CHGNet 0.3.0 (machine-learned potential) run on cesium hexafluororhenate(IV) (P-3m1), +1.5% biaxial strain in (0001), no Poisson relaxation finished: energy relative to the unstrained structure = 1.113 meV/atom, direction-averaged in-plane stress σip (positive for tension) = 0.578 GPa
vdW-DF-cx run on Co5Ir2Ru3 (P3m1) finished: magnetic moment = 0.73 μB per atom